DFT results

orthorhombic ZnCa2BaS4 (Cmcm, no. 63) by r²SCAN -> Ca NQCC (absolute value) 1.30 MHz, highest-frequency Ca NQR line 0.279 MHz, EFG tensor eigenvalue Vzz for Zn -2.35 ×10²¹ V/m², Zn quadrupolar asymmetry parameter ηQ 0.33, Zn NQCC (absolute value) 6.93 MHz, highest-frequency Zn NQR line 2.04 MHz
Pr2Pt3Si5 (Ibam) by r²SCAN -> ΔHf -1.04 eV atom⁻¹
rhombohedral Y8CP3Se4 (R-3m, no. 166) by r²SCAN -> imaginary part of the dielectric constant due to interband transitions at 0.5 eV 10, imaginary part of the dielectric constant due to interband transitions at 0.75 eV 4.2, imaginary part of the dielectric constant due to interband transitions at 1 eV 2.8, imaginary part of the dielectric constant due to interband transitions at 1.25 eV 1.8, imaginary part of the dielectric constant due to interband transitions at 1.5 eV 2.6, imaginary part of the dielectric constant due to interband transitions at 2 eV 2.4
trigonal Ni2ZrP2 (P-3m1, no. 164) by r²SCAN -> optical absorption per unit volume of a small spherical particle in water between 400 and 700 nm 15 μm²/μm³, optical absorption per unit volume of a small spherical particle in water between 700 and 1350 nm 8.2 μm²/μm³